Calculated properties

CdC4N2H4Cl2 (C2/m), Cd vacancy by r2SCAN+rVV10 with HSE06 band edges (remark: further charges may be stable) -> unpaired electron count at charge +2 0.00, unpaired electron count at charge +1 1, unpaired electron count at charge 0 2, unpaired electron count at charge -1 1, unpaired electron count at charge -2 0.00
Sr$_{2}$MgAs$_{2}$ (Cmc2$_{1}$), oxygen incorporated on the arsenic sublattice, site 4a: 0 0.17 0.73 by r2SCAN+rVV10 with HSE06 band edges -> unpaired electron count at charge +1 0.00, unpaired electron count at charge 0 1, unpaired electron count at charge -1 0.00